First-principles data

Q: What does r²SCAN with half a core hole give for an O atom (neighbours Zn at 1.99 Å (which has 4 O), Zn at 2.09 Å (4 O), In at 2.16 Å (5 O), In at 2.26 Å (5 O)) in InGaZnO$_{4}$ (amorphous, low density, 5.24 g/cm³) (pristine, quenched model 1, 1 eV broadening, energies calibrated against the measured ZnO peak) (remark: such values missed their lab check; a learned potential made the glass)?
A: The X-ray absorption onset E$_{onset}$ at the O K edge (0.25 Mb criterion) is 531.61 eV, the O K-edge XAS centroid (528–548 eV) is 538.63 eV, the energy position of peak 1 of 3 in the O K-edge X-ray absorption near-edge structure is 534.8 eV, the energy of the 2nd of 3 peaks in the O K-edge XANES is 543.4 eV and the oxygen K-edge NEXAFS peak position (3rd peak out of 3) is 546.4 eV.